Computed values

Hf$_2$MoPd (space group Fm$\bar{3}$m) by HSE06 hybrid DFT → density of states within about 0.2 eV of the Fermi level 0.308 states/eV per atom, mean Fermi velocity 5.132 10⁵ m/s
Cl$_4$HgIn$_2$Pb (space group C2/m) by HSE06 hybrid DFT → theoretical band gap 1.54 eV
CGe$_3$Si(010) surface (space group Cm), 7.3 Å film by MS-B86bl (remark: doubtful: it includes the strain energy of another functional's geometry) → surface energy 0.96 J/m²
Ag3In (space group C2/m), Ge substituting for In, 1 in 8 by r2SCAN meta-GGA → density of states within about 0.4 eV of the Fermi level 0.299 states/eV per atom
Ag$_5$Al$_6$ (space group C2/m) by HSE06 hybrid DFT → density of states within about 0.4 eV of the Fermi level 0.262 states/eV per atom
Ni3Sn-type InNi$_3$, Au on the Ni site (Au$_\text{Ni}$), 1 in 18 by DFT-LDA → density of states within about 0.4 eV of the Fermi level 1.238 states/eV per atom, largest spin moment on one atom 0.126 μB
Al$_2$Ga$_2$InP$_5$(100) surface (space group I$\bar{4}$m2), 7.8 Å film by DFT (PBEsol) → electron affinity 4.30 eV
C$_4$MoSi$_3$ (space group P1), neutral C vacancy (V$_\text{C}$) (site 1 of 4), 32-atom cell, from the pure elements by r2SCAN meta-GGA → formation energy 3.15 eV